Computed values

When an In atom (bonded to 5 O; 2.98 Å from the defect) at interstitial H (charge +1; as a hydroxyl; nearest metals Zn at 2.5 Å, In at 2.6 Å, Zn at 2.6 Å, In at 2.8 Å and In at 3.0 Å) in InGaZnO4 (amorphous, low density, 4.75 g/cm³) is calculated with LAK on r2SCAN geometries (remark: such values missed their lab check, which had only other elements; a learned potential made the glass), the ¹¹⁵In quadrupole coupling C_Q (eQV_zz/h) is -113 MHz.

When an In atom (bonded to 5 O at 2.03 to 2.22 Å) in amorphous In-Ga-Zn oxide (In:Ga:Zn = 4:2:3) (defect-free, quenched sample 6) is calculated with r2SCAN with semicore states (remark: such values missed their lab check, which had only other elements; a learned potential made the glass), the ¹¹⁵In quadrupole coupling C_Q (eQV_zz/h) is 218 MHz.

When an In atom (bonded to 6 O; 3.35 Å from the defect) at interstitial H (charge +1; as a hydroxyl; nearest metals Zn at 2.2 Å, Ga at 2.5 Å, In at 2.6 Å, In at 2.9 Å and In at 2.9 Å) in amorphous 3:1:2 indium-gallium-zinc oxide is calculated with LAK on r2SCAN geometries (remark: such values missed their lab check, which had only other elements; a learned potential made the glass), the ¹¹⁵In quadrupole coupling C_Q (eQV_zz/h) is -70 MHz.

When an In atom (neighbours O at 2.15, 2.21, 2.24, 2.34, 2.35 and 2.57 Å; H at 1.81 Å; nearest metal In at 2.89 Å; 1.81 Å from the defect) at interstitial H (charge -1; as H on metal; nearest metals In at 1.8 Å, In at 2.2 Å, In at 2.5 Å, In at 3.0 Å and In at 3.2 Å) in amorphous In-Ga mixed oxide with a molar In-to-Ga ratio of 2:1 is calculated with HSE06 on r2SCAN geometries (remark: such values missed their lab check, which had only other elements; a learned potential made the glass; usually not the lowest form at this charge; includes a lasting rearrangement of the glass), the ¹¹⁵In quadrupole coupling C_Q (eQV_zz/h) is -265 MHz and the quadrupolar asymmetry parameter ηQ is 0.75.

When an In atom (neighbours O at 2.07, 2.07, 2.13, 2.16 and 2.42 Å; nearest metal In at 3.31 Å; 2.84 Å from the defect) at interstitial H (charge +1; as a hydroxyl; nearest metals In at 2.7 Å, In at 2.7 Å, In at 2.8 Å, In at 3.0 Å and In at 3.1 Å) in amorphous In-Ga-Zn oxide (In:Ga:Zn = 4:1:1) is calculated with HSE06 on r2SCAN geometries (remark: such values missed their lab check, which had only other elements; a learned potential made the glass; the structure isn't a minimum in HSE06; includes a lasting rearrangement of the glass), the ¹¹⁵In quadrupole coupling C_Q (eQV_zz/h) is 215 MHz and the quadrupolar asymmetry parameter ηQ is 0.84.

When an In atom (bonded to 5 O; 2.98 Å from the defect) at interstitial H (charge -1; as H on metal; nearest metals Ga at 1.5 Å, Ga at 2.5 Å, In at 2.6 Å, In at 3.0 Å and In at 3.1 Å) in amorphous In-Ga-Zn oxide (In:Ga:Zn = 2:2:1) is calculated with HSE06 on r2SCAN geometries (remark: such values missed their lab check, which had only other elements; a learned potential made the glass; usually not the lowest form at this charge; includes a lasting rearrangement of the glass; the sign means little, as η is near 1), the ¹¹⁵In quadrupole coupling C_Q (eQV_zz/h) is -277 MHz.

We ran HSE06 on r2SCAN geometries on an In atom (bonded to 5 O; 3.13 Å from the defect) at an O vacancy (charge 0; the missing O was bonded to 3 In; nearest metals In at 1.7 Å, In at 1.9 Å, In at 2.3 Å, In at 3.1 Å and Ga at 3.3 Å) in amorphous In-Ga-Zn oxide (In:Ga:Zn = 2:1:1) (remark: such values missed their lab check, which had only other elements; a learned potential made the glass) and found that its ¹¹⁵In quadrupole coupling C_Q (eQV_zz/h) is 99 MHz.